Computed values

Mg7Se6Te in R3m, rhombohedral | DFT-PBEsol | E_f -1.15 eV atom⁻¹